Computed values

At the PBEsol level, a neutral Ga-site vacancy (next to 1 Ga and 3 Se) in a sheet of ordered GaSe$_{0.5}$S$_{0.5}$ (36-site supercell, all Δμ = 0 relative to the elemental phases) shows a defect formation enthalpy ΔH$_{f}$ of 2.27 eV.

At the PBE level, a neutral Zr-on-Ti antisite (site 2 of 3) in ZrTi3Si4 (space group Pm) (32-atom cell, from the pure elements) (remark: doubtful: it includes the strain energy of another functional's geometry) shows a defect formation enthalpy ΔH$_{f}$ of 0.05 eV.

At the r²SCAN level, a neutral Se vacancy (next to 3 Mg and 1 Zn) in MgZnSe2 (space group P3m1) (36-atom cell, from the pure elements) (remark: doubtful: it includes the strain energy of another functional's geometry) shows a defect formation enthalpy ΔH$_{f}$ of 4.29 eV.

At the PBEsol level, a neutral native Ga interstitial in InGaO$_{3}$ II (30-site supercell, all Δμ = 0 relative to the elemental phases) shows a defect formation enthalpy ΔH$_{f}$ of 4.14 eV.

At the PBE+D3(BJ) level, a neutral Te-on-Se antisite (next to 3 Ti) in HfTiSe2Te2 (space group P3m1) (24-atom cell, from the pure elements) shows a defect formation enthalpy ΔH$_{f}$ of 0.69 eV.

According to SevenNet-l3i5 (machine-learned potential), a neutral Cu-on-Zn antisite in Cu2ZnO4 (space group Fddd) (28-atom cell, from the pure elements) has a defect formation enthalpy ΔH$_{f}$ of 1.96 eV.

According to PET-OMat-S (machine-learned potential), a neutral As vacancy in a sheet of BAs (32-atom cell, B-rich) has a defect formation enthalpy ΔH$_{f}$ of 6.24 eV.

According to PET-OMat-S (machine-learned potential), a neutral Ga vacancy (6-fold site) in Pt2Ga3 (space group P-3m1) (30-atom cell, Pt-rich) has a defect formation enthalpy ΔH$_{f}$ of 0.09 eV.

According to MACE-MPA-0 (machine-learned potential), a neutral Fe interstitial in LaFeSi (space group P4/nmm) (24-atom cell, from the pure elements) has a defect formation enthalpy ΔH$_{f}$ of 1.63 eV.

At the SevenNet-l3i5 (machine-learned potential) level, a neutral Cs vacancy in Cs2FCl (space group R-3m) (under -1.2% of biaxial strain in the (0001) plane (on the ordered crystal's own axes), 28-atom cell, from the pure elements) shows a defect formation enthalpy ΔH$_{f}$ of 3.27 eV.

According to WC, a neutral Ge vacancy in zinc-blende SiGe (space group F-43m) (32-atom cell, Ge-rich) (remark: doubtful: it includes the strain energy of another functional's geometry) has a defect formation enthalpy ΔH$_{f}$ of 3.60 eV.

At the r²SCAN+rVV10 level, a neutral native Ge interstitial in monoclinic ordered Cs$_{0.5}$Rb$_{0.5}$GeBr$_{3}$ (space group Pm, #6) (30-site supercell, all Δμ = 0 relative to the elemental phases) (remark: doubtful: it includes the strain energy of another functional's geometry) shows a defect formation enthalpy ΔH$_{f}$ of 1.76 eV.